Computed values

[r2SCAN] Ag2ZnSiO4 (I-4), neutral V_Zn, zinc-rich environment: energy of formation with atoms fixed at their unrelaxed positions = 6.45 eV, net magnetic moment change Δμ = 2 μ_B
[r2SCAN] zinc-blende BeSe (F-43m), neutral Se vacancy, Se-rich: energy of formation with atoms fixed at their unrelaxed positions = 5.39 eV, net magnetic moment change Δμ = 0.0 μ_B